formula	system	theory	remark	number of free holes per dopant	theoretical band gap of the undoped host [eV]
AlP (F-43m) with Be on 3.12% of the Al sites (7.6×10²⁰ cm⁻³)	periodic array of neutral dopants, at the undoped r2SCAN lattice, no spin-orbit coupling	HSE06 on r2SCAN geometries	not checked against measurements	1	2.285